Calculated properties

LaBiAl2O6 [I-42m]; DFT (r2SCAN); volume: 10.8 Å³/atom